β-Li₃Sb
functional: AM05
remark: without LO-TO splitting
highest Γ-point phonon frequency: 367 cm⁻¹

Ba₄Pt₂ZnCuSb₄ [No. 44], -3% uniaxial strain along [001], other dimensions held
functional: GGA-PBEsol
remark: without LO-TO splitting
highest Γ-point phonon frequency: 205 cm⁻¹

orthorhombic CuTe, +4.5% biaxial strain in the (001) plane
functional: r2SCAN+D3(BJ)
remark: doubtful
strain energy per atom: 20.65 meV/atom

Na2MgZnAs2 [P-4m2]
functional: HSE06
calculated energy gap: 1.06 eV